Computed values

We ran PBEsol on a random distribution of O on the N sublattice of hafnium mononitride (Fm-3m, no. 225) (5.8 per 100 lattice sites, or 12% of the N sites) and found that its minimum O–O nearest-neighbor distance is 3.00 angstrom, its shortest O–N distance is 3.07 angstrom, its shortest O–Hf distance is 2.23 angstrom, its minimum N–N nearest-neighbor distance is 3.12 angstrom, its shortest N–Hf distance is 2.15 angstrom and its minimum Hf–Hf nearest-neighbor distance is 3.02 angstrom.

We ran PBEsol + defect scattering theory on substitutional hafnium (Hf_Nb) in niobium metal (Im-3m, no. 229) and found that its dρ_0/dc (c → 0) is 0.924 μΩ cm per at.%.

When the reaction Ru(cymene)(chd) → C16H21Ru* + H* (by C-H scission; Ru(cymene)(chd) = (1,3-cyclohexadiene)(p-cymene)ruthenium) at a full inhibitor layer of bis(dimethylamino)dimethylsilane (bound by SiMe2(NMe2)2 → SiC6H17N2* + ½ H2; 1.9 per nm²) on bare Ru(0001) slab (1.57 nm² cell, gas at 10 Pa) is calculated with transition-state theory on rev-vdW-DF2//r2SCAN+rVV10 (remark: not checked against measurements; an unconfirmed saddle; assumes that the H is carried off; the inhibitors move aside, over an unknown barrier; with estimated vibrations), the log10 of the net rate per site in s⁻¹ at 150 °C, ignoring competing reactions is -19.3, the log10 of the net rate per site in s⁻¹ at 250 °C, ignoring competing reactions is -16.2 and the log10 of the net rate per site in s⁻¹ at 350 °C, ignoring competing reactions is -14.0.

We ran PBE0-D3(BJ)//ωB97X-D3(BJ) on the gas-phase dissociation Zr(NCO)4 → Zr(NCO)3 + NCO (remark: not checked against measurements) and found that its 0 K bond dissociation energy is 5.11 eV.